PBEsol on r2SCAN geometries gives an O vacancy (2.2 Å into the amorphous Al2O3 from the electrode's outer plane; nearest its centre are Al at 1.6 Å, Al at 1.9 Å and Al at 2.0 Å) in a stack of non-crystalline Al$_{2}$O$_{3}$ confined between the (001) faces of two TiN electrodes (remark: atoms' shifts narrowly missed their lab check; one small model of the interface; the stack has a lower, rebuilt form) a defect-induced Al 2p BE shift in the initial-state approximation (one atom, 1.6 Å from the defect center) of -0.07 eV, a defect-induced Al 2p BE shift in the initial-state approximation (one atom, 1.9 Å from the defect center) of -0.02 eV, a defect-induced Al 2p BE shift in the initial-state approximation (one atom, 2.0 Å from the defect center) of 0.01 eV, a defect-induced Ti 2p BE shift in the initial-state approximation (one atom, 2.2 Å from the defect center) of -0.07 eV, a defect-induced O 1s BE shift in the initial-state approximation (one atom, 2.4 Å from the defect center) of 0.26 eV and a defect-induced O 1s BE shift in the initial-state approximation (one atom, 2.6 Å from the defect center) of 0.06 eV.
PBEsol on HSE06 geometries predicts that an N vacancy with added F (charge +2; 1.4 Å into the Al0.25Ga0.75N from the interface at the Ga face (0001) of Al0.25Ga0.75N; nearest its centre are F at 0.0 Å, Al at 1.9 Å and Ga at 2.3 Å) in a stack of Al$_{2}$O$_{3}$ layer on the (0001) surface of Al$_{0.25}$Ga$_{0.75}$N (remark: atoms' shifts narrowly missed their lab check; one small model of the interface; the glass has partly ordered) has a defect-induced Al 2p BE shift in the initial-state approximation (one atom, 1.9 Å from the defect center) of 1.31 eV, a defect-induced Ga 2p BE shift in the initial-state approximation (one atom, 2.3 Å from the defect center) of 1.50 eV, a defect-induced Ga 2p BE shift in the initial-state approximation (one atom, 2.4 Å from the defect center) of 1.61 eV, a defect-induced Ga 2p BE shift in the initial-state approximation (one atom, 2.5 Å from the defect center) of 1.45 eV, a defect-induced O 1s BE shift in the initial-state approximation (one atom, 2.7 Å from the defect center) of 0.76 eV and a defect-induced O 1s BE shift in the initial-state approximation (one atom, 2.9 Å from the defect center) of 1.17 eV.